Compound, Symmetry, Method, Result
Ag2HgSiS4, I-42m, "the study of doping limits (r²SCAN, against HSE06's band edges)", n-type dopability limit below the conduction-band minimum (CBM) 0.45 eV; VBM-referenced Fermi energy at the hole-doping limit 0.35 eV
orthorhombic Ta2MgN4, #63, "the study of doping limits (r²SCAN, against HSE06's band edges)", "n-type dopability limit below the conduction-band minimum (CBM) -0.60 eV; VBM-referenced Fermi energy at the hole-doping limit 1.42 eV; higher of the two doping limits, each measured into the gap from its band edge 1.42 eV"
La2MgPtO6, P21/c, "the study of doping limits (r²SCAN, against HSE06's band edges)", "n-type dopability limit below the conduction-band minimum (CBM) 1.83 eV; VBM-referenced Fermi energy at the hole-doping limit 0.17 eV; lower of the two doping limits, each measured into the gap from its band edge 0.17 eV"
monoclinic Al5Cd2LiTe10, #5, "the study of doping limits (r²SCAN+rVV10, against HSE06's band edges)", n-type dopability limit below the conduction-band minimum (CBM) 1.66 eV
orthorhombic SnCdO3, #62, "the study of doping limits (r²SCAN, against HSE06's band edges)", n-type dopability limit below the conduction-band minimum (CBM) -1.39 eV; VBM-referenced Fermi energy at the hole-doping limit 1.67 eV
tetragonal In2CuPS2, #119, "the study of doping limits (r²SCAN, against HSE06's band edges)", n-type dopability limit below the conduction-band minimum (CBM) -0.40 eV; VBM-referenced Fermi energy at the hole-doping limit 0.44 eV
rhombohedral NbLiSeS, #160, "the study of doping limits (r²SCAN+rVV10, against HSE06's band edges)", n-type dopability limit below the conduction-band minimum (CBM) 0.62 eV; VBM-referenced Fermi energy at the hole-doping limit -1.19 eV
orthorhombic InAsS3, #36, "the study of doping limits (r²SCAN+rVV10, against HSE06's band edges)", n-type dopability limit below the conduction-band minimum (CBM) 0.52 eV; VBM-referenced Fermi energy at the hole-doping limit 0.15 eV